Task: estimate the RPBE on rescaled rev-vdW-DF2 geometries result for substitutional Ga at the Si site 3.8 Å below the Co/Si-terminated CoSi2(110) surface (remark: the same calculation in rev-vdW-DF2 missed its lab check on pure metals).
Answer: E_subst for Ga replacing Si, with μ(Ga) = E(GaH3, gas) − (3/2)E(H2, gas) and μ(Si) = E(solid Si) per atom -0.53 eV

Q: What does BEEF-vdW on rescaled rev-vdW-DF2 geometries give for a single Sb-for-Si substitution in the surface plane of TiSi(210) with mixed Si/Ti termination (axes b < c < a) (remark: the same calculation in rev-vdW-DF2 missed its lab check on pure metals)?
A: The E_subst for Sb replacing Si, with μ(Sb) = E(SbH3, gas) − (3/2)E(H2, gas) and μ(Si) = E(solid Si) per atom is -1.74 eV and the energy of the impurity at this site relative to the same kind of site 5.0 Å deep (negative means more stable here) is -2.41 eV.

Q: What does r²SCAN give for zirconium in place of an tantalum atom in amorphous Cu50Ta50 (mean over sites) (remark: not checked against measurements; a learned potential made the glass; only 2 sites gave a value)?
A: The E_f of the substitutional defect relative to bulk Zr and bulk Ta is 0.02 eV.

Q: What does BEEF-vdW on rescaled rev-vdW-DF2 geometries give for the As_Ru defect 0.3 Å below the Ru(10-11) surface (remark: the same calculation in rev-vdW-DF2 missed its lab check on pure metals)?
A: The E_subst for As replacing Ru, with μ(As) = E(AsH3, gas) − (3/2)E(H2, gas) and μ(Ru) = E(solid Ru) per atom is -1.96 eV and the energy of the impurity at this site relative to the same kind of site 4.4 Å deep (negative means more stable here) is -1.99 eV.

Task: estimate the RPBE on r2SCAN geometries result for beryllium in place of an titanium atom in amorphous Ru50Ti50 (mean over sites) (remark: not checked against measurements; a learned potential made the glass; only 1 site gave a value).
Answer: E_f of the substitutional defect relative to bulk Be and bulk Ti 0.66 eV

Q: What does r2SCAN+rVV10 on rescaled rev-vdW-DF2 geometries give for the TiN(100) surface with one top-plane N atom replaced by Co (Co relaxes off the site) (remark: the same calculation in rev-vdW-DF2 missed its lab check on pure metals; a lower state may have been missed)?
A: The substitution energy (Co taken from ferromagnetic solid Co, N returned to gaseous NH3 minus 3/2 H2) is 3.67 eV.

Task: estimate the RPBE on rescaled rev-vdW-DF2 geometries result for Mg in place of one Ti atom 5.1 Å below the Si/Ti-terminated Ti5Si3(0001) surface (remark: the same calculation in rev-vdW-DF2 missed its lab check on pure metals).
Answer: substitution energy of Mg for Ti relative to bulk Mg and bulk Ti 1.34 eV

Task: estimate the BEEF-vdW on rescaled rev-vdW-DF2 geometries result for Si in place of one Ni atom 1.7 Å below the ferromagnetic Ni(100) surface (remark: the same calculation in rev-vdW-DF2 missed its lab check on pure metals).
Answer: substitution energy ΔE_sub (Si source: solid Si, Ni sink: bulk ferromagnetic Ni) -1.50 eV and energy of the impurity at this site relative to the same kind of site 5.2 Å deep (negative means more stable here) 0.02 eV

Q: What does PBEsol on r2SCAN geometries give for Ta on W's site in amorphous Ta40W35Si25 (mean over sites) (remark: not checked against measurements; a learned potential made the glass; only 2 sites gave a value)?
A: The E_f of the substitutional defect relative to bulk Ta and bulk W is -0.26 eV.

Task: estimate the RPBE on rescaled rev-vdW-DF2 geometries result for the PtSi(011) slab with one Rh atom substituted at the Pt site 1.0 Å below its Si-terminated surface (axes b < a < c) (remark: the same calculation in rev-vdW-DF2 missed its lab check on pure metals).
Answer: substitution energy of Rh for Pt relative to bulk Rh and bulk Pt -0.26 eV and energy of the impurity at this site relative to the same kind of site 4.0 Å deep (negative means more stable here) 0.26 eV

Q: What does RPBE on r2SCAN geometries give for tungsten in place of an molybdenum atom in amorphous Mo2C (mean over sites) (remark: not checked against measurements; a learned potential made the glass)?
A: The E_f of the substitutional defect relative to bulk W and bulk Mo is 0.17 eV.

Q: What does rev-vdW-DF2 give for the H_Pd defect 2.3 Å below the Pd(111) surface (H sits at the side of the vacancy, whose formation is included) (remark: this method missed its lab check on pure metals)?
A: The substitution energy E_sub, H on Pd site, μ_H = ½ μ(H2, gas), μ_Pd = μ(bulk Pd) is 0.85 eV and the energy of the impurity at this site relative to the same kind of site 4.5 Å deep (negative means more stable here) is -0.15 eV.